compound  space group  system  theory  remark  result
c-indium oxide  -  pair made of a substitutional Mo impurity at the In site and a substitutional N impurity at the O site, charge +1, spin 1/2, on the In site with 6 O at a mean 2.19 Å, about C1 symmetry, nucleus: Mo with 1 N at 1.76 Å and 5 O at 1.99 to 2.21 Å, part of the defect and with the most spin  DD-PBE0 on HSE06 geometries  -  net spin on the atom (in its Voronoi cell) 0.875 electrons
zinc-blende SiGe  F-43m  Sn on Ge's site next to a vacancy of Si, an ordered alloy, charge -1, spin 1/2, about Cs symmetry, nucleus: Ge with 3 Si at 2.40 to 2.46 Å and 1 Sn at 2.94 Å, 3.75 Å from the atom with the most spin  r²SCAN on HSE06 geometries  sensitive to the k-mesh  net spin on the atom (in its Voronoi cell) -0.030 electrons
ferroelectric orthorhombic hafnium oxide  -  pair made of a substitutional Sc impurity at the Hf site and a substitutional Ta impurity at the Hf site, charge +1, spin 1/2, about C1 symmetry, nucleus: O with 2 Hf at 2.02 to 2.12 Å and 1 Sc at 2.14 Å, 2.67 Å from the atom with the most spin  r²SCAN on HSE06 geometries  the electron may be partly the host's own  net spin on the atom (in its Voronoi cell) 0.070 electrons
beta-silicon nitride  -  pair made of a substitutional Hf impurity at the Si site and a substitutional Mg impurity at the Si site, charge -1, spin 1/2, about Cs symmetry, nucleus: Mg with 4 N at 1.90 to 2.01 Å, part of the defect, 2.01 Å from the atom with the most spin  PBEsol on HSE06 geometries  -  net spin on the atom (in its Voronoi cell) -0.001 electrons
cubic Y2O3  Ia-3  vacancy of O next to a vacancy of Y, charge 0, spin 1/2, on the Y site with 6 O at a mean 2.28 Å, about C1 symmetry, nucleus: Y with 6 O at 2.19 to 2.32 Å, 2.28 Å from the atom with the most spin  HSE  this charge is never the stable one  net spin on the atom (in its Voronoi cell) -0.010 electrons; net s spin on the atom (in its PAW sphere) -0.002 electrons; net p spin on the atom (in its PAW sphere) -0.006 electrons; net d spin on the atom (in its PAW sphere) -0.011 electrons; net f spin on the atom (in its PAW sphere) 0.001 electrons
zinc-blende InP  F-43m  Si on In's site next to interstitial H, charge +1, spin 1/2, about C3v symmetry, nucleus: P with 1 Si at 2.27 Å and 3 In at 2.60 to 2.64 Å, 4.43 Å from the atom with the most spin, mean of 3 alike  r²SCAN on HSE06 geometries  this charge is never the stable one  net spin on the atom (in its Voronoi cell) 0.035 electrons
3C-silicon carbide  No. 216  pair made of a substitutional B impurity at the C site and a substitutional B impurity at the Si site, 3C polytype, charge -1, spin 1/2, about C3v symmetry, nucleus: Si with 4 C at 1.89 to 1.90 Å, 4.66 Å from the atom with the most spin, mean of 3 alike  DD-PBE0 on HSE06 geometries  -  net spin on the atom (in its Voronoi cell) 0.020 electrons
zinc-blende GaAs  F-43m  As on Ga's site next to B on Ga's site, charge +1, spin 1/2, about Cs symmetry, nucleus: Ga with 4 As at 2.45 to 2.46 Å, 10.52 Å from the atom with the most spin  PBEsol on HSE06 geometries  -  net spin on the atom (in its Voronoi cell) 0.010 electrons